DFT results

According to r²SCAN, diffusion of niobium atoms through the body-centred cubic molybdenum lattice (remark: this method missed its lab check) has an E$_m$ of the substitutional Nb–Mo vacancy pair of 1.39 eV.